Sc3Hf2N4 (C2/m, monoclinic) was studied in r²SCAN+SOC (remark: doubtful: it includes the strain energy of another functional's geometry), where its heat of formation equals -1.88 eV per atom.

Within r2SCAN, substitutional chromium on the manganese site (CrMn) in H2MnP2O7 (C2/c, monoclinic) (1/4 substitution) is found to have a net spin magnetisation per cell of 19 Bohr magnetons and a maximum atom-resolved spin moment of 4.369 Bohr magnetons.

Within HSE06, substitutional sodium on the niobium site (NaNb) (site 1 of 3) in BaNb7O9 (P4/mmm, tetragonal) (1/14 substitution) is found to have a DOS within ~0.4 eV of E_F of 0.126 states/eV per atom.

Within PBEsol, Hf2Zr3TiIn2 (Fmmm, orthorhombic) is found to have a volume of 20.5 Å³ per atom.

the (110) Y4ScAg5 surface (P4/mmm, tetragonal) (thickness t = 9.9 Å) was studied in HSE03, where its DOS within ~0.2 eV of E_F equals 0.832 states/eV per atom.

Substitutional niobium on the platinum site (NbPt) in PtTe2 (C2/m, monoclinic) (1/12 substitution) was studied in optB88-vdW, where its DOS within ~0.4 eV of E_F equals 0.356 states/eV per atom.

Within r2SCAN, the (10-10) surface of Zr3PdAu2Zn3 (P-62m) (12.9 Å film) is found to have a DOS within ~0.2 eV of E_F of 0.791 states/eV per atom.

Substitutional silicon on the indium site (SiIn) in CrVO4-type InPO4 (Cmcm, orthorhombic) (1/6 substitution) was studied in HSE06 (remark: doubtful: it includes the strain energy of another functional's geometry), where its substitution energy equals 1.37 eV.

Within rMS-RPBEl, the (101) ScTi4Ir5 surface (P4/mmm, tetragonal) (thickness t = 8.7 Å) is found to have a work function φ of 3.69 eV.

VSeSN3Cl2 (P-1, triclinic) was studied in r2SCAN (remark: doubtful: it includes the strain energy of another functional's geometry), where its enthalpy of mixing ΔH_mix from the P-1 end members VS2N3Cl2 and VSe2N3Cl2 equals -15.76 meV per atom.

A neutral vacant copper site (VCu) in CsCuBr3 (C222_1, orthorhombic) (40-atom simulation cell, with respect to the elemental phases) was studied in r2SCAN (remark: doubtful: the cells may be in different spin or electronic states, so their differences needn't come from the stated change), where its formation energy equals 1.37 eV.

Within WC, the (110) CsZnBr3 surface (C2/m, monoclinic) (thickness t = 7.7 Å) is found to have an E_vac − E_CBM of 2.54 eV.

Within PET-MAD-S 1.6 (machine-learned potential), the (100) Cu5Zn2Al surface (I4/mmm, tetragonal) (thickness t = 7.4 Å) is found to have a surface formation energy of 1.61 J m-2.

Pt4Pd5Zn (Pmmm, orthorhombic) was studied in HSE06 (remark: doubtful: it includes the strain energy of another functional's geometry), where its heat of formation equals -0.17 eV per atom.

Substitutional zirconium on the zinc site (ZrZn) in wurtzite ZnS (P6_3mc, hexagonal) (1/18 substitution) was studied in PBEsol, where its substitution energy equals 1.18 eV.

Within PBEsol, substitutional zirconium on the niobium site (ZrNb) in Sc2NbSi2 (P4/mbm, tetragonal) (1/6 substitution) is found to have a substitution energy of -0.20 eV.

In6TeSe2S12 (I4/m) was studied in PBEsol, where its enthalpy of mixing ΔH_mix from the I4/m end members In2TeS4 and In2SeS4 equals 2.689 meV per atom and its harmonic mean of the directional hole effective masses equals 1.291 m_e.

CsVSe3 (C222_1, orthorhombic) was studied in r²SCAN+SOC (remark: doubtful: it includes the strain energy of another functional's geometry), where its heat of formation equals -1.03 eV per atom.

Mn5Co (Cmmm, orthorhombic) was studied in r2SCAN (remark: doubtful), where its magnetic moment per atom equals 1.04 Bohr magnetons per atom.

LaSbO4 (C2/c, monoclinic) was studied in optB88-vdW (remark: doubtful), where its harmonic mean of the directional hole effective masses equals 2.393 m_e.

Within r2SCAN, the (0001) ScPd2In2 surface (P-3m1, trigonal) (thickness t = 5.5 Å) is found to have a surface formation energy of 1.02 J m-2.

Within PET-MAD-S 1.6 (machine-learned potential), substitutional potassium on the cesium site (KCs) in Cs2PdI2Cl4 (I4/mmm, tetragonal) (1/8 substitution) is found to have a substitution energy of 0.43 eV.

Within HISS, the neutral nitrogen interstitial (N_i) in Y4PdGa12 (Im-3m, cubic) (supercell size: 34 atoms) is found to have a DOS within ~0.4 eV of E_F of 0.209 states/eV per atom.

Within PBEsol, SmCoSb2 (P4/nmm, tetragonal) is found to have a DOS within ~0.4 eV of E_F of 2.355 states/eV per atom, a spin polarization near the Fermi level of 73.81 % and a maximum atom-resolved spin moment of 5.549 Bohr magnetons.

Within PBEsol, the (100) surface of Rh3Pt (I4/mmm) (3.8 Å film) is found to have a work function φ of 5.49 eV.

A neutral Ca vacancy (site 2 of 2) in Ca3MgO4 (P4/mmm) (32-atom cell) was studied in PBEsol+SOC (remark: doubtful: the moment doesn't fit the electron count, so bands are partly filled on this k-mesh), where its net spin magnetisation per cell equals 1.805 Bohr magnetons, its maximum atom-resolved spin moment equals 0.425 Bohr magnetons and its maximum absolute local orbital moment equals 0.006 Bohr magnetons.

orthorhombic Cu2GeSe3 (Imm2) was studied in r2SCAN, where its a-axis lattice constant equals 3.987 Å, its lattice constant b equals 11.72 Å and its cell length c equals 5.538 Å. When it is measured, a = 5.589, c = 5.485 Å (298 K, on the paper's own axes).

Within HSE06, Fe6IrAl (C2/m, monoclinic) is found to have a DOS within ~0.4 eV of E_F of 0.250 states/eV per atom, a spin polarization near the Fermi level of 2.70 % and a maximum atom-resolved spin moment of 3.295 Bohr magnetons.

Within PET-OMat-S (machine-learned potential), substitutional sulfur on the arsenic site (SAs) (site 3 of 3) in In6AlPAs6 (Imm2, orthorhombic) (1/12 substitution) is found to have a substitution energy of -0.45 eV.

A neutral vacant oxygen site (VO) (site 2 of 4) in NaCu2H2Se2O10 (C2/m, monoclinic) (34-atom simulation cell, with respect to the elemental phases) was studied in MS-B86bl (remark: doubtful: it includes the strain energy of another functional's geometry), where its formation energy equals -0.38 eV.

the (110) Li2CaI4 surface (C2/m, monoclinic) (thickness t = 8.6 Å) was studied in r2SCAN, where its valence band maximum below the vacuum level equals 6.75 eV.

CsTlTaCl6 (P3m1, trigonal) was studied in r2SCAN, where its heat of formation equals -1.64 eV per atom.